First-principles data

Ba<sub>6</sub>PdAg<sub>5</sub> (Cmmm); r2SCAN; volume per atom 33 Å³ per atom
Ti<sub>4</sub>VMn<sub>5</sub> (P4/mmm); r2SCAN; titanium 3d occupation number per atom 3.0; mean energy of the filled titanium 3d states measured from the Fermi level -1.75 eV; vanadium 3d occupation number per atom 3.9; mean energy of the filled vanadium 3d states measured from the Fermi level -1.94 eV; manganese 3d occupation number per atom 5.9; mean energy of the filled manganese 3d states measured from the Fermi level -2.01 eV
Sr<sub>3</sub>Ni<sub>3</sub>Cu (Cmcm); r2SCAN; interband imaginary permittivity ε″ at 3 eV 11; interband imaginary permittivity ε″ at 5 eV 3.1
Ti3SnO8 (Immm); r2SCAN; energy separation between the two highest valence bands 0.51 eV
CeGdS<sub>3</sub> (Pnma); r2SCAN; cerium 5d occupation number per atom 1.8; cerium 4f occupation number per atom 1.2; band center ε_4f − E<sub>VBM</sub> of occupied Ce states -0.36 eV; gadolinium 5d occupation number per atom 1.8; gadolinium 4f occupation number per atom 7.1; band center ε_4f − E<sub>VBM</sub> of occupied Gd states -5.29 eV
PbZr<sub>3</sub>O<sub>4</sub>F<sub>6</sub> (Fm-3m); r2SCAN shifted to the HSE06 gap; RI (long-wavelength limit) 1.96; optical dielectric constant 3.84; index of refraction n for 589 nm light 1.99; ν<sub>d</sub> 41; E<sub>onset</sub> (direct absorption, α = 1/μm) 5.00 eV; calculated blueshift of the absorption onset from the bandgap 0.90 eV
spinel CoRh<sub>2</sub>S<sub>4</sub>; r2SCAN; magnetic moment 0.0 Bohr magnetons per atom
C<sub>12</sub>H<sub>24</sub>S<sub>4</sub> (P2<sub>1</sub>); r2SCAN+rVV10 shifted to the HSE06 gap; n(589 nm) at 20° from the a axis 1.70; refractive index along the b axis at 589 nm 1.72; refractive index at 589 nm at 14° to the c axis 1.76
Rb<sub>4</sub>Ce<sub>3</sub>ThS<sub>8</sub> (R-3m); r2SCAN+rVV10; volume per atom 29 Å³ per atom
Fe<sub>6</sub>NiPt<sub>12</sub> (R-3); r2SCAN; ⟨V<sub>Bader</sub>⟩(Fe) 9.9 Å3; ⟨V<sub>Bader</sub>⟩(Ni) 10.4 Å3; ⟨V<sub>Bader</sub>⟩(Pt) 16.9 Å3
KC3O4N5 (P21/c); r2SCAN; V<sub>zz</sub>(K) 1.53 ×10²¹ V/m²; potassium electric field gradient (EFG) asymmetry parameter 0.29; absolute value of eQV_zz/h at the potassium nucleus 2.23 MHz; frequency of the uppermost K NQR line 1.13 MHz
C<sub>22</sub>H<sub>36</sub>N<sub>2</sub>O<sub>8</sub>S<sub>2</sub> (P-1); r2SCAN+rVV10; shortest H–N distance 1.03 angstrom; shortest C–H distance 1.08 angstrom; distance between nearest carbon atoms 1.38 angstrom; shortest C–O distance 1.42 angstrom; shortest O–S distance 1.46 angstrom